Simulation summary

According to rVV10, monoclinic CrPtS₄ (P2/m) has a formation energy of -0.55 eV per atom.
According to DFT-PBEsol, cubic Pb₂FeBiO₆ (Fm3̄m) (at 7.5 GPa) (remark: not the ground state) has a near-Fermi-level density of states (DOS, window half-width ≈ 0.2 eV) of 0.275 states/eV per atom, a spin polarisation in the vicinity of the Fermi level of -78.01 % and a largest atomic spin magnetic moment of 2.260 μB.
According to DFT-PBEsol, monoclinic WTiO₄ (P2₁/c) (-1% uniaxial strain along [100]) has a near-Fermi-level density of states (DOS, window half-width ≈ 0.4 eV) of 0.549 states/eV per atom.
According to DFT-r2SCAN, trigonal In₂AlP₂As (P3m1) (+1.5% biaxial strain in the (0001) plane) has a calculated band gap of 1.13 eV.
At the PET-OMAD-S+D3(BJ) (machine-learned potential) level, rhombohedral Sb₂Se₂Te (R3̄m) (+1% biaxial strain in the (0001) plane) shows a lowest zone-centre optic mode frequency (negative when imaginary) of 60.97 cm-1.
At the DFT-PBE level, trigonal HfTa₂C₃ (P3̄m1) (-1% uniaxial strain along [1-100]) shows a calculated band gap of 0.00 eV.
According to DFT-PBE, trigonal ordered Hg₀.₂₅Zn₀.₇₅S (P3m1) (+1.5% biaxial strain in the (0001) plane, other dimensions held) (remark: doubtful) has a mean electronic dielectric constant ε_∞ of 7.014 and an orientationally averaged refractive index in the long-wavelength limit of 2.648.
According to DFT-PBEsol, tetragonal NiAl₂ (I4/mmm) (+6.75% shear strain between [001] and [100]) has a near-Fermi-level density of states (DOS, window half-width ≈ 0.2 eV) of 0.286 states/eV per atom, a mean carrier speed at the Fermi energy of 7.447 10⁵ m/s, an energy relative to the unstrained structure of 21.30 meV atom⁻¹ and a σ_shear of 7.714 GPa.
According to DFT-r2SCAN, monoclinic LiFeBO₃ (Cc) has a net spin moment of 0.67 μB per atom.
At the MACE-MPA-0 (machine-learned potential) level, cubic AuInV₄Se₈ (F4̄3m) shows a cell volume per atom of 22.6 Å³ per atom.
According to PET-OMat-S (machine-learned potential), tetragonal Pb₂MgSeTe₂ (I4mm) has a cell volume per atom of 30.9 Å³ per atom.
According to DFT-PBEsol, trigonal Nb₂S₂SeTe (P3m1) (P3m1 order with 23% unlike pairs) (remark: doubtful) has a near-Fermi-level density of states (DOS, window half-width ≈ 0.4 eV) of 0.787 states/eV per atom.
At the DFT-PBEsol level, monoclinic In₂GeSiO₇ (Cm) shows a cell volume per atom of 12.5 Å³ per atom.
According to DFT-PBE, monoclinic TiNbO₄ (P2₁) has a cell volume per atom of 11.7 Å³ per atom.
According to MACE-MPA-0 (machine-learned potential), cubic NiRu₃Si₈ (Pm3̄m) has a lowest zone-centre optic mode frequency (negative when imaginary) of 55.33 cm-1.
At the DFT (LDA) level, monoclinic MgCdZn₂O₄ (C2) (C2 order) shows a formation energy of -1.73 eV per atom.